DFT results

We ran LAK on Ba2FeO6Ta (No. 123) (+1.5% shear strain between [001] and [110]) and found that its magnetic moment is 0.49 μ_B/atom.

We ran optB88-vdW on HfNb2CrC4 (R3m) and found that its magnetic moment is 0.24 μ_B/atom.

When CrV4Zr9 (No. 194) is calculated with DFT-PBE, the magnetic moment is 0.00 μ_B/atom.

We ran DFT-PBE on Li8MnSi3Zn (No. 161) and found that its magnetic moment is 0.00 μ_B/atom.